formula, symmetry, system, functional, remark, result
TiVGe, I4/mmm, -, r2SCAN meta-GGA, -, cell length a 3.593 Å; lattice parameter c 13.91 Å; volumetric mass density 6.338 g/cm³; mean nearest-neighbour distance 2.581 Å; shortest interatomic contact 2.541 Å
Si₅C, "P4̄m2, No. 115", "neutral silicon vacancy (V_{Si}) (site 3 of 6), 48-site supercell, μ_C at the C-rich limit", DFT-LDA, doubtful: it includes the strain energy of another functional's geometry, formation energy E_f 2.64 eV